DFT results

HfTi3O8 [C222], N substituting for O (site 2 of 3), 1 in 24 by GGA-PBEsol => maximum spin magnetic moment on a single atom 0.474 μB
Cr2MnO4 [#216] by PW91+U => maximum spin magnetic moment on a single atom 4.537 μB